Calculated properties

Task: estimate the r²SCAN on r²SCAN+rVV10 geometries result for a surface Co atom (bonded to 9 Co, and to S of the adsorbate; level with the adsorbate-free surface's top heavy atom) beside reacted thiophene (rearranged) on adsorbate-free Co(0001) (at a coverage of 1.19/nm²) (remark: other products may be lower).
Answer: ground-state QTAIM charge of Co 0.04 e, final-state partial charge on Co from Bader analysis, including the charge of the core hole -0.06 e, ground-state spin moment on the cobalt atom 1.63 μB and Co local magnetic moment (spin part, with core hole) 0.39 μB